{"compound": "Sb4SeTe5", "space_group": "Imm2", "method": "r²SCAN", "atomic volume [A^3/atom]": 31.0}
{"compound": "delafossite CuLaO2", "system": "Ti-for-Cu substitution (Ti(Cu)), 1 out of 8", "method": "HSE06", "theoretical largest eigenvalue gap in the neighborhood of the Fermi level [eV]": 1.396, "theoretical gap between the highest occupied and lowest unoccupied levels [eV]": 1.080, "total spin moment ms of the cell [μB]": 3}
{"compound": "Sn8InCu4Au3", "space_group": "P3m1", "method": "AM05", "DOS near EF (about ±0.4 eV) [states/eV per atom]": 0.398}
{"compound": "La5NO2Se2S2", "space_group": "C2/m", "method": "SevenNet-0 (machine-learned potential)", "S-wave velocity of the polycrystalline material [km s⁻¹]": 2.383, "ΘD (elastic) [K]": 278.3}
{"compound": "stannite Cu2CdGeSe4", "space_group": "I-42m", "system": "(100) surface, 5.7 Å film", "method": "PBEsol", "ionization potential (IP) [eV]": 5.25}
{"compound": "A15 iron(001) surface", "space_group": "Pm-3n", "system": "d_slab = 9.4 Å", "method": "r²SCAN", "avg. NN distance rNN [Å]": 2.332, "film thickness (nucleus to nucleus) [Å]": 9.177, "minimum distance between any two atoms [Å]": 2.254}
{"compound": "Cu5Co2(100) surface", "space_group": "C2/m", "system": "d_slab = 12.3 Å", "method": "PBEsol", "surface energy γ [J m-2]": 2.15}
{"compound": "GaTi4C2", "space_group": "Cmcm", "system": "neutral missing Ti atom (v(Ti)) (14-fold site), 42-atom supercell, elemental reference states", "method": "r²SCAN", "formation enthalpy [eV]": 3.93}
{"compound": "In4Pd5Pt4", "space_group": "P-1", "system": "neutral missing Pt atom (v(Pt)) (site 1 of 2), 26 atoms/cell", "method": "r²SCAN", "DOS near EF (about ±0.4 eV) [states/eV per atom]": 0.406}
{"compound": "SrGeV2O8(100) surface", "space_group": "C2/m", "system": "d_slab = 4.2 Å", "method": "HSEsol", "theoretical minimum vertical band gap [eV]": 2.578}
{"compound": "wolframite indium tantalate", "space_group": "P2/c", "system": "Si-for-O substitution (Si(O)) (next to 1 In and 2 Ta), 1 out of 16", "method": "evGW0@PBEsol", "theoretical gap between the highest occupied and lowest unoccupied levels [eV]": 2.194}
{"compound": "PtN2 (platinum pernitride)", "space_group": "Pa-3", "system": "(001) slab, d_slab = 4.8 Å", "method": "r²SCAN", "remark": "doubtful: the cell's symmetry or starting geometry may have kept it from a lower structure", "film thickness (nucleus to nucleus) [Å]": 3.740}
{"compound": "Al4CuPd2", "space_group": "P4/mmm", "system": "Ge-for-Al substitution (Ge(Al)), 1 out of 16", "method": "MACE-MPA-0 (machine-learned potential)", "substitution energy E_sub [eV]": 0.82}
{"compound": "GeS2 (germanium disulfide)", "space_group": "P42/nmc", "system": "Bi-for-S substitution (Bi(S)), 1 out of 16", "method": "rVV10", "remark": "doubtful", "total spin moment ms of the cell [μB]": 0.482, "maximum local spin moment [μB]": 0.153}
{"compound": "Pd2Ti(001) surface", "space_group": "I4/mmm", "system": "d_slab = 4.3 Å", "method": "r²SCAN", "workfunction [eV]": 4.75}
{"compound": "SnAu", "space_group": "Pm-3m", "system": "(110) surface, 12.3 Å film", "method": "r²SCAN", "DOS near EF (about ±0.2 eV) [states/eV per atom]": 0.397}